Calculated properties

compound & space group & case & theory & remark & result \\
\hline
c-In2O3 & - & Cr substituting for In, 6-fold O-coordinated In site, mean distance 2.19 Å, total magnetic moment 1 μB for q = +2 and 2 μB for q = +1 & HISS & the carrier changes its orbital on the way; the host also self-traps holes; such barriers missed their lab check, and real ones can be far lower & classical hole capture barrier at charge +1 from the configuration coordinate diagram 0.09 eV; activation barrier for capture of a hole at charge +1, Marcus model 0.08 eV \\
Si0.5Ge0.5(100)-(2×1):H (one H bonded to each dimer atom) & - & band of the bend of GeH bonded to Ge and two Si (2 modes per cell) at the reacting site after the step Si-H* + MoO2Cl2 → Si-MoO2Cl* + HCl, in-plane cell area of 1.2 nm² & r2SCAN+rVV10 & one random arrangement of the alloy; the product may have lower forms & intensity-weighted mean harmonic frequency 566 cm⁻¹; harmonic frequency of the deuterated isotopologue (D replacing H) 403 cm⁻¹ \\
gas-phase dissociative electron attachment e⁻ + SiCl2(OiPr) → SiCl2 + OiPr⁻ & - & - & r2SCAN-D4//ωB97X-D3(BJ) & not checked against measurements & thermochemical onset at 0 K 1.55 eV \\
gas-phase reaction Ta2Br10 → 2 TaBr5 & - & - & r2SCAN+rVV10//PBE0-D3(BJ) & not checked against measurements & ΔH_diss at 298 K 54.1 kJ/mol \\
CHC(ads) on Ti5Si3(0001), mixed Si–Ti termination & - & in-plane cell area 1.44 nm² & rev-vdW-DF2 & not checked against measurements & E_f per adsorbate at 4.2 nm⁻² (average, referenced to CH4(g) and H2(g)) 2.03 eV \\
Ru(0001), with a quarter layer of O in hcp hollows (2×2) & - & N atom (in NH2; bonded to 2 H, and to 2 Ru of the surface) of the adsorbed product of the step NH3 → NH2* + H* (NH3 dissociates at a bond to H), coverage 0.99 per nm² & RPBE ΔSCF on r2SCAN+rVV10 geometries & the product may have lower forms & E_B(N 1s) (E_F = 0, calibrated to one experimental line) 398.02 eV \\
m-HfO2 & - & Al–H defect pair (Al(Hf)–H(i)), charge +1, spin 1/2, about C1 symmetry, nucleus: H with 1 O at 0.97 Å, part of the defect, 3.09 Å from the atom with the most spin & HSE06 & a lower, rearranged state exists & smallest-magnitude principal value of the ¹H hyperfine tensor -1.52 MHz; middle principal ¹H HFC value by magnitude 3.66 MHz; largest-magnitude principal value of the ¹H hyperfine tensor -3.99 MHz \\
polar orthorhombic (Pca21) HfO2 with Ba on 3.12% of the cation sites and compensating vacancies on 1.56% of the O sites & - & (001) film at +2% biaxial strain, one quasi-random Hf31BaO63 cell, uniform polarization reversal with oxygen crossing the cation planes, through Pbcm & HSE06 on r2SCAN+rVV10 geometries & not checked against measurements & barrier height for polarization switching 197.9 meV per formula unit \\
OH-terminated amorphous Ta2O5 (4.7 OH nm⁻²) & - & reaction aniline → NHPh* + H* (by N-H scission), A = 1.27 nm² per cell & HSE06-D3(BJ)//r2SCAN+rVV10 & not checked against measurements; one patch of a glass that a learned potential made; the slab has a lower form & final-state energy with products adsorbed, relative to reactants at infinite separation -0.58 eV \\
Cl-covered Ge(111) & - & reaction SiH2Cl2(g) + Cl* → H* + SiHCl3(g) (exchange with a surface group; the two bonds swap partners) at a surface Ge atom, A = 1.25 nm² per surface cell & HSE06-D3(BJ)//r2SCAN+rVV10 with a CCSD(T) cluster correction & not checked against measurements & activation energy from the adsorbed state 2.22 eV; ΔE‡ measured from the infinitely separated reactants 1.93 eV; reverse activation energy from the adsorbed products 2.62 eV; energetic span δE, max(E_j − E_i) with state j after state i, desorption included 2.22 eV \\
thermally driven atomic layer deposition of TiSi2 on TiSi2(111) (C54 phase, Si termination) with the TiCl4 half-cycle followed by the SiH2Cl2 half-cycle & - & doses: 10 Pa for 2 s then 100 Pa for 10 s, with 5 s purges & a mean-field microkinetic model on r2SCAN+rVV10//rev-vdW-DF2 (worse than guessing on published processes) & this model missed its lab check; saturation is unsure, as dense layers rebuild the surface; no growth of TiSi2; that may be false, as this functional puts deposition too far uphill & net Si deposition per ALD cycle at 100 °C 0.00 atoms/nm²; net Ti deposition per ALD cycle at 100 °C 0.00 atoms/nm²; net Si deposition per ALD cycle at 200 °C 0.00 atoms/nm²; net Ti deposition per ALD cycle at 200 °C 0.00 atoms/nm²; net Si deposition per ALD cycle at 300 °C 0.0095 atoms/nm²; net Ti deposition per ALD cycle at 300 °C 0.00 atoms/nm² \\
hexagonal GaN & P63mc, No. 186 & glide on (0001) with slip vector 1/3[1-100], glide set, ε_∥ = −2% (biaxial, in the slip plane, tension positive) & r2SCAN & - & magnitude of the slip displacement vector 1.801 Å \\
α-cristobalite SiO2(101) with 4.9 single silanols per nm² & - & C atom (in C12H31AlN3; bonded to 2 H, N and C; C-N 1.45 Å, C-C 1.53 Å; one of 4 alike) of reacted Al(NEt2)3 (turned into C12H31AlN3 (with H from the slab, on O)), coverage 0.61 per nm² & PBEsol ΔSCF on r2SCAN+rVV10 geometries & not checked against measurements; other products may be lower & core-level C 1s binding-energy shift (relative to C bonded to 2 H, N and C in gaseous Al(NEt2)3) 0.11 eV \\
4H-SiC & P63mc, No. 186 & P–F defect pair (P(Si)–F(i)), ground-state configuration in each charge state & HSE06 & the pair may not be bound; its two charges lie on unlike sites or axes; not checked against measurements & CTL (+2/0) referenced to the valence band edge, cell volume changed hydrostatically by -1.5% 0.537 eV; CTL (+2/0) referenced to the valence band edge, cell volume changed hydrostatically by +1.5% 0.570 eV; defect level E(+2/0) − E_v, (001) biaxial strain of -2% 0.622 eV; defect level E(+2/0) − E_v, (001) biaxial strain of +2% 0.318 eV; Fermi level above E_V at which the stable charge state changes between +2 and 0, for the lowest-energy defect orientation at -1% strain under uniaxial stress along [100] 0.511 eV; Fermi level above E_V at which the stable charge state changes between +2 and 0, for the lowest-energy defect orientation at +1% strain under uniaxial stress along [100] 0.488 eV \\
pristine TiN(100) & - & ordered monolayer of the phosphonic acid C12H11O3P (R-PO(OH)2 → RPO3H* + ½ H2, R = biphenyl-4-yl), 4.48 molecules/nm², 2 per cell & optB88-vdW on rev-vdW-DF2 geometries & not checked against measurements & reaction energy per molecule relative to the uncoated surface and gas-phase molecules (negative = favorable) -4.05 eV \\
the gas-phase dissociative ionization e⁻ + ZnH(NEt2) → Zn(NEt2)⁺ + H + 2 e⁻ & - & - & CCSD(T)//ωB97X-D3(BJ) & not checked against measurements & thermochemical onset at 0 K 10.77 eV \\